{"compound": "3C-SiC", "space_group": "F-43m", "system": "Si_C, 3C polytype, charge +1, spin 1/2, about Cs symmetry, nucleus: C with 4 Si at 1.88 to 1.89 Å, 3.12 Å from the atom with the most spin", "method": "r²SCAN on HSE06 geometries", "remark": "in a test radical the isotropic part was over 25% off the all-electron value", "¹³C Fermi contact term a [MHz]": 6.94, "dipolar ¹³C hyperfine coupling constant T (A∥ = a_iso + 2T) [MHz]": 4.10}
{"compound": "diamond (C)", "system": "C_i-Mg_C, charge -1, spin 1/2, about Cs symmetry, nucleus: C with 4 C at 1.38 to 1.55 Å, 1.38 Å from the atom with the most spin", "method": "r²SCAN on HSE06 geometries", "remark": "in a test radical the isotropic part was over 25% off the all-electron value", "¹³C Fermi contact term a [MHz]": -26.2, "dipolar ¹³C hyperfine coupling constant T (A∥ = a_iso + 2T) [MHz]": -1.60}